Calculations on Rh(111) slab, initially bare, with F surface coverage of 8.0 atoms per square nanometre (periodic surface cell, 0.75 nm² in area) with r²SCAN+rVV10 (remark: from a provisional projection; r2SCAN+rVV10's magnetism here may be an artefact) yield a ⟨ICOHP⟩ of the F–Rh bonds of an fcc-site F adatom bonded to 3 Rh of -1.37 eV and an average ICOBI-derived bond order between an added F atom in an fcc hollow and its 3 bonded Rh neighbors of 0.17.